DFT results

optB88-vdW gives a gold atom occupying a mercury lattice site (Au_Hg) (next to 4 Te) in ordered HgSe0.2Te0.8 (No. 82) (sublattice concentration 1/15) (remark: doubtful: it includes the strain energy of another functional's geometry) a substitution energy of 0.67 eV.
r2SCAN gives Ba substituting for Sr in SrRh2B2 (Fddd) (1 in 8) a substitution energy of 0.66 eV.
optB88-vdW predicts that a rhenium atom occupying an yttrium lattice site (Re_Y) in YB6 (No. 221) (sublattice concentration 1/8) (remark: doubtful: it includes the strain energy of another functional's geometry) has a substitution energy of 6.25 eV.
r2SCAN+SOC gives a selenium atom occupying a phosphorus lattice site (Se_P) in PdWP2 (No. 194) (sublattice concentration 1/16) a substitution energy of 0.59 eV.
PBEsol predicts that a silicon atom occupying a carbon lattice site (Si_C) (6-fold site) in UCrC2 (No. 62) (sublattice concentration 1/16) has a substitution energy of 2.04 eV.
r2SCAN predicts that a gold atom occupying a palladium lattice site (Au_Pd) in La2Pd2Pb (No. 127) (sublattice concentration 1/12) has a substitution energy of -0.02 eV.
r2SCAN predicts that a tin atom occupying a titanium lattice site (Sn_Ti) in Sr2HfTiO6 (No. 12) (sublattice concentration 1/4) has a substitution energy of 4.74 eV.
MACE-MPA-0 (machine-learned potential) predicts that an yttrium atom occupying a zirconium lattice site (Y_Zr) in Zr6GaBi (No. 200) (sublattice concentration 1/24) has a substitution energy of 0.30 eV.
r2SCAN predicts that a strontium atom occupying a lanthanum lattice site (Sr_La) (site 1 of 2) in La6PtSe5 (No. 12) (sublattice concentration 1/18) has a substitution energy of 0.26 eV.
MS-B86bl gives As substituting for Si (site 2 of 4) in HfTi4Mo3Si8 (Pmm2) (1 in 16) (remark: doubtful: it includes the strain energy of another functional's geometry) a substitution energy of 0.20 eV.
PBEsol predicts that a carbon atom occupying a nitrogen lattice site (C_N) (site 5 of 6) in Hf3Zr2TaN6 (No. 156) (sublattice concentration 1/24) has a substitution energy of 1.27 eV.
vdW-DF-C09 predicts that Na substituting for Mg in MgO (Fm-3m) (1 in 16) (remark: doubtful: it includes the strain energy of another functional's geometry) has a substitution energy of 4.53 eV.
HSE06 gives a gallium atom occupying a vanadium lattice site (Ga_V) in InVO4-III (sublattice concentration 1/6) a substitution energy of 6.84 eV.
vdW-DF2 predicts that a sodium atom occupying a calcium lattice site (Na_Ca) in CaRh2Ge2 (No. 139) (sublattice concentration 1/5) has a substitution energy of 1.10 eV.
PBEsol predicts that a tin atom occupying a niobium lattice site (Sn_Nb) in KNaLaNbO5 (No. 129) (sublattice concentration 1/4) has a substitution energy of 6.76 eV.
HSE06+D3(BJ) predicts that a silicon atom occupying a selenium lattice site (Si_Se) (6-fold site) in Sb2Se2Te (No. 160) (sublattice concentration 1/14) (remark: doubtful: it includes the strain energy of another functional's geometry) has a substitution energy of 2.26 eV.